DFT results

hexagonal BaF2 (P-62m, no. 189) / LAK (remark: doubtful: it includes the strain energy of another functional's geometry) / E − E_fluorite: 19.09 meV per atom
tetragonal CaF2 (P42/mnm, no. 136) / r²SCAN+D4 / E − E_fluorite: 88.32 meV per atom